Simulation summary

| Formula | Symmetry | Case | Theory | Result |
|---|---|---|---|---|
| orthorhombic chromium niobate | #65 | spins ferromagnetic | HSE06 hybrid DFT | largest local magnetic moment (spin contribution) 2.467 μB |
| rhombohedral RuCo3Si4 | #146 | +1% biaxial strain in the (0001) plane | DFT (PBEsol) | N(E) within ~0.2 eV of E_F 0.618 states/eV per atom; spin polarization near E_F -40.25 %; largest local magnetic moment (spin contribution) 0.250 μB; strain energy E_s 2.865 meV atom⁻¹; ⟨σ_∥⟩ (tension positive) 3.840 GPa |
| SnGeO4 | Pmn21 | +1.5% uniaxial strain along [100] | DFT (PBEsol) | average volume per atom 10.8 Å³/atom |
| NbNi3 | Pm-3m | - | DFT (PBE) | magnetic moment per atom 0.17 Bohr magnetons per atom |